{"formula": "Sc-Zr-Zn compound ScZr3Zn8", "sg": "#160", "xc": "DFT (r2SCAN)", "partial DOS of Sc 3d states at E_F per eV and Sc atom": 0.69, "partial DOS of Zr 4d states at E_F per eV and Zr atom": 0.69, "partial DOS of Zn 3d states at E_F per eV and Zn atom": 0.010}
{"formula": "W-Fe-Al compound WFe6Al5", "sg": "#65", "xc": "DFT (r2SCAN)", "partial DOS of W 5d states at E_F per eV and W atom": 0.20, "partial DOS of Fe 3d states at E_F per eV and Fe atom": 0.85, "partial DOS of Al 3p states at E_F per eV and Al atom": 0.093}
{"formula": "nickel telluride (Ni3Te2)", "sg": "#12", "xc": "r2SCAN+rVV10", "partial DOS of Ni 3d states at E_F per eV and Ni atom": 0.81, "partial DOS of Te 5s states at E_F per eV and Te atom": 0.024, "partial DOS of Te 5p states at E_F per eV and Te atom": 0.51}
{"formula": "PdPS4", "sg": "#2", "xc": "r2SCAN+rVV10", "partial DOS of Pd 4d states at E_F per eV and Pd atom": 0.69, "partial DOS of P 3p states at E_F per eV and P atom": 0.030, "partial DOS of S 3p states at E_F per eV and S atom": 0.66}
{"formula": "Zr-Cu-Zn compound Zr3Cu2Zn9", "sg": "#71", "xc": "DFT (r2SCAN)", "partial DOS of Zr 4d states at E_F per eV and Zr atom": 1.08, "partial DOS of Cu 3d states at E_F per eV and Cu atom": 0.086, "partial DOS of Zn 3d states at E_F per eV and Zn atom": 0.012}
{"formula": "Fe-Co-Ni compound Fe2Co8Ni", "sg": "#12", "xc": "DFT (r2SCAN)", "partial DOS of Fe 3d states at E_F per eV and Fe atom": 0.45, "partial DOS of Co 3d states at E_F per eV and Co atom": 0.58, "partial DOS of Ni 3d states at E_F per eV and Ni atom": 0.57}
{"formula": "Nb-Mo-Co compound Nb2MoCo", "sg": "#123", "xc": "DFT (r2SCAN)", "partial DOS of Nb 4d states at E_F per eV and Nb atom": 0.64, "partial DOS of Mo 4d states at E_F per eV and Mo atom": 0.36, "partial DOS of Co 3d states at E_F per eV and Co atom": 0.28}
{"formula": "tantalum sulfide (Ta2S3)", "sg": "#11", "xc": "DFT (r2SCAN)", "partial DOS of Ta 5d states at E_F per eV and Ta atom": 0.87, "partial DOS of S 3p states at E_F per eV and S atom": 0.14}
{"formula": "La8AsTe4S3", "sg": "#166", "xc": "r2SCAN+rVV10", "partial DOS of La 5d states at E_F per eV and La atom": 0.54, "partial DOS of La 4f states at E_F per eV and La atom": 0.11, "partial DOS of As 4s states at E_F per eV and As atom": 0.003, "partial DOS of As 4p states at E_F per eV and As atom": 0.052, "partial DOS of Te 5s states at E_F per eV and Te atom": 0.002, "partial DOS of Te 5p states at E_F per eV and Te atom": 0.055}
{"formula": "lanthanum nickel phosphide (La2Ni3P4)", "sg": "#115", "xc": "DFT (r2SCAN)", "partial DOS of La 5d states at E_F per eV and La atom": 0.27, "partial DOS of La 4f states at E_F per eV and La atom": 0.088, "partial DOS of Ni 3d states at E_F per eV and Ni atom": 0.52, "partial DOS of P 3p states at E_F per eV and P atom": 0.24}
{"formula": "PTeO5", "sg": "#62", "xc": "DFT (r2SCAN)", "partial DOS of P 3p states at E_F per eV and P atom": 0.013, "partial DOS of Te 5s states at E_F per eV and Te atom": 0.20, "partial DOS of Te 5p states at E_F per eV and Te atom": 0.035, "partial DOS of O 2p states at E_F per eV and O atom": 0.061}
{"formula": "Ca-Pd-Cu-Ga compound Ca2PdCu4Ga3", "sg": "#115", "xc": "DFT (r2SCAN)", "partial DOS of Ca 3d states at E_F per eV and Ca atom": 0.37, "partial DOS of Pd 4d states at E_F per eV and Pd atom": 0.24, "partial DOS of Cu 3d states at E_F per eV and Cu atom": 0.12, "partial DOS of Ga 4s states at E_F per eV and Ga atom": 0.073, "partial DOS of Ga 4p states at E_F per eV and Ga atom": 0.65}
{"formula": "chromium tin selenide (CrSn4Se8)", "sg": "#166", "xc": "r2SCAN+rVV10", "partial DOS of Cr 3d states at E_F per eV and Cr atom": 0.91, "partial DOS of Sn 5s states at E_F per eV and Sn atom": 0.18, "partial DOS of Sn 5p states at E_F per eV and Sn atom": 0.092, "partial DOS of Se 4p states at E_F per eV and Se atom": 0.19}
{"formula": "Mn-Ag-Au compound MnAg2Au", "sg": "#25", "xc": "DFT (r2SCAN)", "partial DOS of Mn 3d states at E_F per eV and Mn atom": 0.35, "partial DOS of Ag 4d states at E_F per eV and Ag atom": 0.040, "partial DOS of Au 5d states at E_F per eV and Au atom": 0.064}
{"formula": "bismuth scandium telluride (BiSc4Te3)", "sg": "#139", "xc": "r2SCAN+rVV10", "partial DOS of Bi 6s states at E_F per eV and Bi atom": 0.007, "partial DOS of Bi 6p states at E_F per eV and Bi atom": 0.099, "partial DOS of Sc 3d states at E_F per eV and Sc atom": 1.08, "partial DOS of Te 5s states at E_F per eV and Te atom": 0.005, "partial DOS of Te 5p states at E_F per eV and Te atom": 0.058}
{"formula": "Ti-Rh-Pd compound Ti4Rh3Pd2", "sg": "#12", "xc": "DFT (r2SCAN)", "partial DOS of Ti 3d states at E_F per eV and Ti atom": 0.80, "partial DOS of Rh 4d states at E_F per eV and Rh atom": 0.22, "partial DOS of Pd 4d states at E_F per eV and Pd atom": 0.19}
{"formula": "ZrNi8Au3", "sg": "R3m", "xc": "DFT (r2SCAN)", "partial DOS of Zr 4d states at E_F per eV and Zr atom": 0.49, "partial DOS of Ni 3d states at E_F per eV and Ni atom": 0.79, "partial DOS of Au 5d states at E_F per eV and Au atom": 0.13}
{"formula": "Cu3Se2Br", "sg": "#9", "xc": "DFT (r2SCAN)", "partial DOS of Cu 3d states at E_F per eV and Cu atom": 0.54, "partial DOS of Se 4p states at E_F per eV and Se atom": 0.95, "partial DOS of Br 4p states at E_F per eV and Br atom": 0.23}
{"formula": "Y4Ru3Rh", "sg": "Pmmm", "xc": "DFT (r2SCAN)", "partial DOS of Y 4d states at E_F per eV and Y atom": 0.37, "partial DOS of Ru 4d states at E_F per eV and Ru atom": 0.55, "partial DOS of Rh 4d states at E_F per eV and Rh atom": 0.34}
{"formula": "Y-Cu-Ga compound YCu6Ga6", "sg": "#71", "xc": "DFT (r2SCAN)", "partial DOS of Y 4d states at E_F per eV and Y atom": 0.50, "partial DOS of Cu 3d states at E_F per eV and Cu atom": 0.077, "partial DOS of Ga 4s states at E_F per eV and Ga atom": 0.042, "partial DOS of Ga 4p states at E_F per eV and Ga atom": 0.21}
{"formula": "La3Ir3Si", "sg": "C2/m", "xc": "DFT (r2SCAN)", "partial DOS of La 5d states at E_F per eV and La atom": 0.48, "partial DOS of La 4f states at E_F per eV and La atom": 0.060, "partial DOS of Ir 5d states at E_F per eV and Ir atom": 0.27, "partial DOS of Si 3p states at E_F per eV and Si atom": 0.40}
{"formula": "Y-Pt-Sn compound Y3PtSn3", "sg": "#12", "xc": "DFT (r2SCAN)", "partial DOS of Y 4d states at E_F per eV and Y atom": 0.76, "partial DOS of Pt 5d states at E_F per eV and Pt atom": 0.22, "partial DOS of Sn 5s states at E_F per eV and Sn atom": 0.018, "partial DOS of Sn 5p states at E_F per eV and Sn atom": 0.31}
{"formula": "calcium magnesium silicide (Ca7Mg6Si14)", "sg": "#191", "xc": "DFT (r2SCAN)", "partial DOS of Ca 3d states at E_F per eV and Ca atom": 0.17, "partial DOS of Si 3p states at E_F per eV and Si atom": 0.16}
{"formula": "Ti-Ag-Zn compound TiAgZn4", "sg": "#191", "xc": "DFT (r2SCAN)", "partial DOS of Ti 3d states at E_F per eV and Ti atom": 1.79, "partial DOS of Ag 4d states at E_F per eV and Ag atom": 0.079, "partial DOS of Zn 3d states at E_F per eV and Zn atom": 0.010}
{"formula": "Mg-Nb-Co compound Mg3NbCo8", "sg": "#156", "xc": "DFT (r2SCAN)", "partial DOS of Nb 4d states at E_F per eV and Nb atom": 1.08, "partial DOS of Co 3d states at E_F per eV and Co atom": 0.98}
{"formula": "Y2BC2", "sg": "#139", "xc": "DFT (r2SCAN)", "partial DOS of Y 4d states at E_F per eV and Y atom": 0.76, "partial DOS of B 2p states at E_F per eV and B atom": 0.42, "partial DOS of C 2p states at E_F per eV and C atom": 0.14}
{"formula": "Ca-Pd-Zn compound Ca3PdZn8", "sg": "#166", "xc": "DFT (r2SCAN)", "partial DOS of Ca 3d states at E_F per eV and Ca atom": 0.60, "partial DOS of Pd 4d states at E_F per eV and Pd atom": 0.16, "partial DOS of Zn 3d states at E_F per eV and Zn atom": 0.008}
{"formula": "dysprosium cobalt germanide (DyCo6Ge6)", "sg": "#191", "xc": "DFT (r2SCAN)", "partial DOS of Dy 5d states at E_F per eV and Dy atom": 0.17, "partial DOS of Co 3d states at E_F per eV and Co atom": 0.36, "partial DOS of Ge 4s states at E_F per eV and Ge atom": 0.009, "partial DOS of Ge 4p states at E_F per eV and Ge atom": 0.095}
{"formula": "Hf2AsSe2", "sg": "#166", "xc": "r2SCAN+rVV10", "partial DOS of Hf 5d states at E_F per eV and Hf atom": 0.50, "partial DOS of As 4s states at E_F per eV and As atom": 0.009, "partial DOS of As 4p states at E_F per eV and As atom": 0.070, "partial DOS of Se 4p states at E_F per eV and Se atom": 0.13}
{"formula": "V-Cr-Mn compound VCr5Mn6", "sg": "#65", "xc": "DFT (r2SCAN)", "partial DOS of V 3d states at E_F per eV and V atom": 0.31, "partial DOS of Cr 3d states at E_F per eV and Cr atom": 0.68, "partial DOS of Mn 3d states at E_F per eV and Mn atom": 0.19}
{"formula": "Ag-Zn-Ga compound Ag6Zn3Ga2", "sg": "#2", "xc": "DFT (r2SCAN)", "partial DOS of Ag 4d states at E_F per eV and Ag atom": 0.044, "partial DOS of Zn 3d states at E_F per eV and Zn atom": 0.006, "partial DOS of Ga 4s states at E_F per eV and Ga atom": 0.076, "partial DOS of Ga 4p states at E_F per eV and Ga atom": 0.42}
{"formula": "Mn-Pt-Cu compound MnPt2Cu", "sg": "#139", "xc": "DFT (r2SCAN)", "partial DOS of Mn 3d states at E_F per eV and Mn atom": 0.26, "partial DOS of Pt 5d states at E_F per eV and Pt atom": 0.31, "partial DOS of Cu 3d states at E_F per eV and Cu atom": 0.15}